Computed values

[r²SCAN on HSE06 geometries] 4H-SiC in P63mc, Mg on Si's site next to a vacancy of C, 4H polytype, charge -1, spin 1/2, on the hexagonal site of C and the quasi-cubic site of Si, about Cs symmetry, nucleus: Si with 3 C at 1.87 to 1.91 Å, 3.2 Å from the atom with the most spin, mean of 2 alike: Voronoi spin population of the atom = 0.096 electrons